compound, symmetry, theory, remark, energy of formation [eV/atom]
WCoFe₆, "Fmmm, orthorhombic", DFT (PBEsol), doubtful, 0.1
HoAs₂O₄I, "P4/mmm, tetragonal", mBEEF, doubtful: it includes the strain energy of another functional's geometry, -1.8